SrMnSn (P4/nmm); r2SCAN; 3d orbital population per Mn atom (occupied states) 5.5; DOS-weighted average of E − E_VBM over occupied Mn 3d states -3.64 eV; 5s orbital population per Sn atom (occupied states) 1.6; DOS-weighted average of E − E_VBM over occupied Sn 5s states -7.44 eV; 5p orbital population per Sn atom (occupied states) 4.2; DOS-weighted average of E − E_VBM over occupied Sn 5p states -2.00 eV
V5S6 (P-31c); r2SCAN; 3d orbital population per V atom (occupied states) 3.8; band center ε_3d − EF of occupied V states -1.98 eV; 3p orbital population per S atom (occupied states) 4.7; band center ε_3p − EF of occupied S states -4.23 eV
YCd2NpO6 (R3); r2SCAN+U; 5f orbital population per Np atom (occupied states) 3.6; DOS-weighted average of E − E_VBM over occupied Np 5f states -1.61 eV; 2p orbital population per O atom (occupied states) 4.9; DOS-weighted average of E − E_VBM over occupied O 2p states -2.83 eV
Zn3(BO3)2 (C2/c); r2SCAN; 3d orbital population per Zn atom (occupied states) 9.9; DOS-weighted average of E − E_VBM over occupied Zn 3d states -4.31 eV; 2p orbital population per B atom (occupied states) 1.0; DOS-weighted average of E − E_VBM over occupied B 2p states -4.87 eV; 2p orbital population per O atom (occupied states) 5.2; DOS-weighted average of E − E_VBM over occupied O 2p states -3.36 eV
RbCeNiF6 (P-31c); r2SCAN+U; 4p orbital population per Rb atom (occupied states) 6.0; DOS-weighted average of E − E_VBM over occupied Rb 4p states -10.65 eV; 5d orbital population per Ce atom (occupied states) 0.9; DOS-weighted average of E − E_VBM over occupied Ce 5d states -6.03 eV; 4f orbital population per Ce atom (occupied states) 1.2; DOS-weighted average of E − E_VBM over occupied Ce 4f states -0.41 eV
Y2Ru3Si5 (P4/mnc); r2SCAN; 4d orbital population per Y atom (occupied states) 2.3; band center ε_4d − EF of occupied Y states -2.87 eV; 4d orbital population per Ru atom (occupied states) 7.5; band center ε_4d − EF of occupied Ru states -2.92 eV; 3p orbital population per Si atom (occupied states) 2.7; band center ε_3p − EF of occupied Si states -3.94 eV
YMnInTe3 (Pnma); r2SCAN+rVV10; 4d orbital population per Y atom (occupied states) 1.9; 3d orbital population per Mn atom (occupied states) 5.4; DOS-weighted average of E − E_VBM over occupied Mn 3d states -3.36 eV; 5s orbital population per In atom (occupied states) 1.9; DOS-weighted average of E − E_VBM over occupied In 5s states -3.40 eV; 5p orbital population per In atom (occupied states) 1.1
FeRhGe (P4/nmm); r2SCAN; 4p orbital population per Ge atom (occupied states) 2.9; band center ε_4p − EF of occupied Ge states -4.54 eV